Computed values

- SnSi2Ge3 [Imm2], point defect Va_Ge⁰ (next to 2 Ge and 2 Sn), 30-atom supercell, referenced to the pure elements: r2SCAN (remark: doubtful: it includes the strain energy of another functional's geometry) E_form 2.21 eV